First-principles data

The band of the symmetric Ru-C stretch of CH bonded to two C and Ru (2 modes per cell) at the reacting site after the step RuCp2 → Ru(C5H5)* + C5H5* on bare Ru(0001) (1.0 nm² cell) was studied in GGA-PBEsol (remark: such values missed their lab check in r2SCAN+rVV10; the product may have lower forms), where its intensity-weighted average harmonic wavenumber equals 322 1/cm.

An O atom (bonded to 2 Si at 1.62 to 1.64 Å with an angle of 132°; 3.1 Å from the defect's centre; 2.9 Å into the amorphous SiO2 from the interface) at an O vacancy (charge 0; 0.2 Å into the Si0.5Ge0.5 from the interface) in a stack of SiO₂/strained-Si₀.₅Ge₀.₅(001) (in-plane lattice constant of Si) was studied in PBEsol ΔSCF on HSE06 geometries (remark: atoms' shifts narrowly missed their lab check; one small model of the interface; the alloy is an ordered stand-in), where its O 1s core-level shift relative to the same atom in the defect-free structure equals 0.02 eV, its initial-state part of the defect-induced O 1s BE shift (same atom, with vs. without the defect) equals 0.10 eV and its final-state contribution to the O 1s core-level shift relative to the same atom without the defect equals -0.08 eV.

Within r²SCAN on r²SCAN+rVV10 geometries, the reaction Si-O + NH3 → Si-NH2 + H-O of one molecule with one Si-O bond in amorphous Hf₂Si₂O₅N₂ network (reaction at one typical bond 1.6 Å long, with 2 O and 2 N around the attacked silicon and 1 Si and 2 Hf around the outgoing oxygen, whose remaining bonds lie 94° and 154° from the reacting bond) (remark: barely checked against measurements; a learned potential made the glass; other bonds change too; probably about 0.2 eV too low, to judge by coupled cluster on molecules; the search is unsure in glasses with a metal; the highest of 3 saddles; includes the molecule's move from another atom, where it may react more easily; a higher saddle may lie on the way) is found to have an activation energy Ea from the lowest-energy pre-reaction state at the bond of 2.26 eV.

a short-circuited Mo(110)/Hf₀.₅Zr₀.₅O₂(001)/Mo(110) capacitor with a polar Pca2_1 film (8 cation planes thick, ordered alloy, bcc Mo strained to fit the film, single domain, polarization counted from cubic fluorite, with In in place of all the outermost cations and 1/2 O removed for each outermost cation at its top interface, polarized toward the top interface, planes counted from the interface that the polarization points away from) was studied in r²SCAN+rVV10 (remark: not checked against measurements; an interface reacted), where its layer-resolved out-of-plane cation–anion polar shift (cation layer 2) equals 0.30 Å, its layer-resolved out-of-plane cation–anion polar shift (cation layer 3) equals 0.31 Å, its layer-resolved out-of-plane cation–anion polar shift (cation layer 4) equals 0.31 Å, its layer-resolved out-of-plane cation–anion polar shift (cation layer 5) equals 0.32 Å, its layer-resolved out-of-plane cation–anion polar shift (cation layer 6) equals 0.31 Å and its layer-resolved out-of-plane cation–anion polar shift (cation layer 7) equals 0.31 Å.

The recoil ejection of HfCl from the surface of hydroxylated monoclinic HfO2(-111), with 2.3 terminal OH and 2.3 bridging OH per nm², then modified (OH replaced by Cl: 3.1 per nm²) (kick along the outward normal to the group HfCl as a whole with ligands that it shared with its neighbours, which has 6 Hf-O, 1 Hf-Cl and 1 Cl-Hf bonds to the surface and whose Hf lies 2.51 Å below the highest atom, 1.31 nm² cell at 0 K) was studied in PBEsol on r²SCAN geometries (remark: not checked against measurements), where its unrelaxed binding energy of HfCl (cost of removal as a neutral unit, all atoms fixed) equals 21.50 eV.

Within HSE06, Cl on S's site in 2H-WS2 in P63/mmc (net spin 0 μB at charge +1 and 1 μB at charge 0) is found to have an offset ΔQ of the potential energy curve minima for charge states +1 and 0 of 2.52 amu^½ Å and a max. atomic displacement, +1/0 of 0.24 Å.

antipolar orthorhombic (Pbca) Hf0.5Zr0.5O2 with Er on 6.25% of the cation sites and compensating vacancies on 1.56% of the O sites (clamped to the polar phase's (001) plane at -2% biaxial strain, in its own lowest orientation, one quasi-random Hf15Zr15Er2O63 cell) was studied in r²SCAN+rVV10, where its effective coordination number around Er equals 6.4, its average bond length of Er equals 2.247 Å, its effective coordination number around Hf equals 6.8, its average bond length of Hf equals 2.132 Å, its effective coordination number around Zr equals 6.7 and its average bond length of Zr equals 2.145 Å.

the reaction Zr(N(CH3)2)3Cp(g) + 2 SiCl4(g) + 5 H2(g) → ZrSi2(s) + 3 CH3NCH2(g) + 5/2 C2H4(g) + 8 HCl(g) was studied in RPBE//rev-vdW-DF2 (remark: this method missed its lab check, putting depositions too far uphill), where its reaction energy (electronic) equals 8.21 eV, its ΔrG at 200 °C, pi = 1 bar for every gas equals 3.63 eV, its ΔrG at 300 °C, pi = 1 bar for every gas equals 2.71 eV and its ΔrG at 400 °C, pi = 1 bar for every gas equals 1.81 eV.

Within r²SCAN on HSE06 geometries, the Mg_Si–Cuᵢ complex in alpha-quartz SiO₂ in #154 (spin-3/2 center with charge +2 and roughly C1 symmetry) is found to have a summed spin population Σρ(Cu) of 0.69 electrons, a summed spin population Σρ(Mg) of 0.00 electrons, a summed spin population Σρ(O) of 2.34 electrons and a summed spin population Σρ(Si) of -0.03 electrons.

substitutional Mo on the Al site near the interface of amorphous Al₂O₃ on monolayer MoS₂ (interface 1, depth 2.0 Å into a-Al₂O₃, 4 oxygen neighbors) was studied in r²SCAN+rVV10 (remark: one site in one model; shallow levels aren't counted; includes a wider rearrangement of the stack; the defect moves or rebonds away from this site), where its q_stable at EF = EV(monolayer MoS₂) equals 3 e and its stable defect charge at EC − EF = 0 in 1L MoS₂ equals 1 e.

Within r²SCAN, the B_Ga–B_Ga complex in wurtzite GaN in #186 (charge +1, C1 symmetry, local vibrational mode: the 5th highest of 13 found about its light atoms) (remark: further local modes may be missing; may lie within the host's longitudinal optical band) is found to have an E_kin(atom)/E_kin(mode) for the defect B farther from its nearest N of 0.41, a fractional contribution to the kinetic energy of the mode from one nitrogen atom located 1.60 Å from the defect boron of 0.11, a fractional contribution to the mode's kinetic energy from the larger contributor of 2 nitrogen atoms 1.65 Å from the defect's boron of 0.10, a mode kinetic energy fraction on N at 1.65 Å from the defect B atom (lower value of 2 such neighbors) of 0.05, a fractional contribution to the kinetic energy of the mode from one nitrogen atom located 1.66 Å from the defect boron of 0.04 and an angle of the vibration direction to the c-axis for the defect's boron atom with the greater distance to its nearest nitrogen neighbor of 35 degrees.

Within PBE0-D3(BJ)//ωB97X-D3(BJ), gaseous Sc(OH)(OEt)2 (name: diethoxo(hydroxo)scandium) (remark: not checked against measurements) is found to have a vertical ionisation energy (VIE) of 9.05 eV, an adiabatic ionisation energy of 8.63 eV, an AEA of 0.34 eV and a vertical electron detachment energy of the anion of 0.61 eV.

Within r²SCAN, 4H-SiC (P63mc) with Pb on 6.25% of the C sites (3.0×10²¹ cm⁻³) (periodic array of neutral dopants, site beside 4 Si (hexagonal), at the undoped r2SCAN lattice, site symmetry 3m) (remark: not checked against measurements; the structure may be peculiar to so small a cell; another form is close in energy, and other methods may prefer it) is found to have a mean radius R1 of the first coordination shell of Pb of 2.373 Å, a shortest distance from Pb to an atom in its first coordination shell of 2.321 Å, a d_max(Pb–NN) of 2.391 Å, a shift of Pb away from its nominal lattice site of 0.00 Å, an average distance from the original host atom to its nearest neighbors before substitution of 1.886 Å and a mean Δa/a0 (free cell) of 2.430 %.

Within r²SCAN, Os_Ti in hexagonal Ti in #194 (remark: not checked against measurements) is found to have a solution energy of Os relative to bulk Os of -0.46 eV.

Within GGA-PBEsol, sulfur substituted on an Mo site at the coincidence interface of tetragonal MoSi₂(110) with TiN(001) (1 solute per 1.06 nm², 6:12 surface unit cell match, twist angle 1.7°, TiN strain 2.7% and -3.8%) (remark: not checked against measurements; an idealized interface, with no sites tried inside the TiN; the solute relaxes over 1 Å off that site) is found to have an energy change on moving the solute from a substitutional site in bulk MoSi₂ to the most stable segregation site of -3.66 eV.

Within r²SCAN+rVV10, the reaction Ta-N + HCl → Ta-Cl + H-N of one molecule with one Ta-N bond in amorphous Ta3N5 (at one 1.92 Å bond picked for a low transition state, with the attacked Ta bonded to 5 N, and the leaving N to 3 Ta at angles of 104° and 141° to the bond, in the product) (remark: a learned potential made the glass; other bonds change too; the molecule falls apart with no barrier; the attacked bond doesn't fully break) is found to have a net Bader charge of the tantalum atom under attack of 2.55 e, a Bader effective charge of the departing N atom of -1.54 e, an atoms-in-molecules (AIM) net charge of the molecule's chlorine of -0.64 e and a Bader charge of the transferred hydrogen of 0.44 e.

the water-solvated [Pb(H₂PO₄)₂(H₂O)₃] complex (roughly square pyramidal, singlet, ligand bound by 2 phosphoryl O, protonated at phosphoryl O ×4; ligand, in any protonation state: phosphate) was studied in B3LYP-D4/C-PCM with no outer waters, where its maximum harmonic frequency ω_max equals 3829 1/cm.

Within r²SCAN+rVV10, the 180-degree domain wall lying in (100) in ferroelectric Pca21 ZrO₂ (tetragonal distortion pattern preserved, polar layers aligned, strain perpendicular to the polar axis of -3% along a and 0% along b) (remark: not checked against measurements) is found to have a domain wall energy of 197 mJ/m², a barrier for the whole wall to move one step, with oxygen staying in its cation tetrahedron of 39.5 mJ/m², a critical electric field for barrier-free sideways motion of the whole domain boundary at 0 K, with no O leaving its cation tetrahedron of 3.7 MV/cm, a change in polarization across the wall, with oxygen staying in its cation tetrahedron of 115.8 μC/cm² and a domain-wall expansion (wall-normal) of 0 pm.

An In atom (bonded to 5 O at 2.05 to 2.39 Å) in a-In-Zn-O (cation ratio In:Zn = 5:1) (quenched structure 3, no defects) was studied in LAK on r²SCAN geometries (remark: such values missed their lab check, which had only other elements; a learned potential made the glass), where its ¹¹⁵In quadrupolar coupling constant C_Q equals -322 MHz.

Zn on Y's site in cubic Y2O3 in Ia-3 (charge +2, spin 3/2, on the Y site with 6 O at a mean 2.28 Å, about C3 symmetry, nucleus: O with 3 Y at 2.30 to 2.39 Å, with the most spin, mean of 3 alike) was studied in PBEsol on HSE06 geometries (remark: a lower, rearranged state exists; the ground state is unsure), where its ¹⁷O Fermi contact term equals -6.80 MHz, its ¹⁷O anisotropic HFCC A_aniso (A∥ = A_iso + 2A_aniso) equals -28.5 MHz, its quadrupolar coupling constant χ of oxygen-17 equals -10.4 MHz and its spin density integrated over the atom's Voronoi cell equals 0.597 electrons.

The reaction Ti-O + NH3 → Ti-NH2 + H-O of one molecule with one Ti-O bond in amorphous SrTiO₃ network (one typical scissile bond of 1.83 Å, first coordination shell of the attacked Ti: 5 O, of the leaving O: 2 Ti, 2 Sr at 90°, 94° and 129° from the bond) was studied in r²SCAN+rVV10 (remark: barely checked against measurements; a learned potential made the glass; other bonds change too; probably about 0.2 eV too low, to judge by coupled cluster on molecules; the search is unsure in glasses with a metal; the attacked bond doesn't fully break), where its barrier height ΔE‡ relative to the infinitely separated molecule and glass equals 1.70 eV.

Within r²SCAN, an O atom (bonded to 4 Zn; 3.77 Å from the defect) at an O vacancy (charge 0; the missing O was bonded to 2 Ga and 1 Zn; nearest metals Ga at 1.6 Å, Ga at 1.8 Å, Zn at 2.5 Å, Zn at 3.0 Å and Zn at 3.4 Å) in a-Ga-Zn-O (cation ratio Ga:Zn = 1:5) (remark: such values missed their lab check; a learned potential made the glass; the sign means little, as η is near 1) is found to have an oxygen-17 quadrupolar coupling C_Q of -2.73 MHz and a η (EFG) of 0.95.

An N atom (in C6H18N3Zr; bonded to 2 C and Zr; one of 2 alike) of the adsorbed product of the step N-Zr(NEtMe)3* + NH3 → N-Zr(NH2)(NEtMe)2* + HNEtMe (earlier: Zr(NEtMe)4 binds at N-H and loses NEtMe as HNEtMe) on (0001)-oriented β-Si₃N₄ with surface concentrations of 6.0 × 10¹⁴ NH₂/cm² and 6.0 × 10¹⁴ NH/cm² (θ = 0.67 nm⁻²) was studied in r²SCAN ΔSCF on r²SCAN+rVV10 geometries (remark: its lab check passed, but had no case like this; the product may have lower forms), where its N 1s BE (vs. E_vac of the adsorbate-free surface, one-point calibration to experiment) equals 401.05 eV, its EB(N 1s) − EB(substrate N 1s) equals 0.63 eV, its N 1s initial-state shift vs. the substrate line equals 0.41 eV and its core-hole screening contribution to the N 1s BE shift relative to the substrate signal equals 0.22 eV.

Within r²SCAN+rVV10 on rescaled rev-vdW-DF2 geometries, substitutional Sc at the Ti site 2.8 Å below the Si/Ti-terminated C54-TiSi₂(131) surface (indices refer to a cell with a < b < c) (remark: the same calculation in rev-vdW-DF2 missed its lab check on pure metals) is found to have a substitution energy of Sc for Ti relative to bulk Sc and bulk Ti of 0.81 eV and an energy of the impurity at this site relative to the same kind of site 4.6 Å deep (negative means more stable here) of 0.00 eV.